Simulation summary

formula, symmetry, case, theory, heat of formation [eV per atom], measured
Be2MgO3, #60, -, r2SCAN, -2.91, -
Co12InPt3, #229, -, r2SCAN, 0.00, -
FeNbScSi2, #12, -, r2SCAN, -0.62, -
H2O3Si2, #148, -, r2SCAN+D4, -1.93, -
CaCuFeLuO5, #47, -, r2SCAN+U, -2.25, -
HfNbO6Y, #7, -, r2SCAN, -3.53, -
Al2LiO4Pt, #164, -, PBE, -2.32, -
B2EuH2O5, #157, -, r2SCAN, -2.13, -
DyPd6Rh, #225, -, r2SCAN, -0.42, -
Cs2F11PaTh, #8, without spin polarization, r2SCAN, -3.93, -
Ac6I10Ni, #2, -, r2SCAN+rVV10, -1.45, -
Cl3H2P, #148, without spin polarization, r2SCAN+D4, -0.53, -
As2O3, #2, -, r2SCAN+D4, -1.27, "As2O3 (phase not stated): formation enthalpy -157 kcal/mol, or -1.362 eV/atom (298 K)"
Co2N4Sr3, #139, -, r2SCAN, -0.54, -
Li2AlSi, F-43m, -, PBE, -0.07, -
AgCuF6Tl2, #225, -, r2SCANh, -1.80, -